Simulation summary

At the DFT-r2SCAN level, an O atom (bonded to 1 In and 2 Ga; 3.15 Å from the defect) at interstitial H (charge -1; as a hydroxyl; nearest metals Ga at 2.4 Å, Zn at 2.5 Å, Zn at 2.5 Å, In at 2.6 Å and In at 3.1 Å) in low-density a-InGaZnO4 (ρ = 5.24 g/cm³) (remark: not checked against measurements; a learned potential made the glass; metals trap two of the electrons, and in HSE06 such forms are almost never as stable as charge +1; includes a lasting rearrangement of the glass; without the cell's charged background, about 0.2 eV higher per unit of positive charge; with the core hole its sign may differ) shows an initial-state ΔBE(O 1s) vs. the O mean in the defect-free film of -0.01 eV and an initial-state oxygen 1s core-electron binding energy minus that of the same atom without the defect of -0.26 eV.